First-principles data

Ca6Mg2N (Fm-3m) | r²SCAN (remark: the magnetic order is undecided) | net spin moment: 0.11 μB/atom
orthorhombic SnSrS3 (Pnma, #62) | r²SCAN+rVV10 | maximum directional lattice thermal conductivity at room temperature from the Boltzmann transport equation with r2SCAN: 4.08 W/mK